DFT results

Formula & Symmetry & Case & Method & Result \\
\hline
BiSb3Se8 & No. 1 & - & rev-vdW-DF2 & enthalpy of formation -0.21 eV/atom \\
WMo3S2Se6 & Pmm2 & V substituting for Mo (site 2 of 3), 1 in 6 & r2SCAN+rVV10 & cell parameter a 3.278 Å; lattice constant b 12.77 Å; cell parameter along the c axis 5.680 Å; ⟨dNN⟩ (dopant site, 6-fold coordination) 2.440 Å; change in cell volume per atom -1.045 % \\
AuSbS2 & No. 2 & - & PBEsol & mean atomic volume 25.2 A^3/atom \\
Pb5STe4 (100) surface & No. 12 & 12.9 Å thick layer & PBEsol & theoretical smallest valence-to-conduction band gap at the same k-point 0.918 eV \\